{"formula": "zinc- and hafnium-codoped wurtzite AlN, with 16.7% and 16.7% of cation sites occupied, respectively", "case": "(0001) film, ε_xx = ε_yy = 0%, single SQS cell (Al32Zn8Hf8N48), lowest unconstrained switching pathway found, 48 f.u. switched", "xc": "HSE06 on r2SCAN+rVV10 geometries", "calculated E_gap (at the transition state) [eV]": 3.0}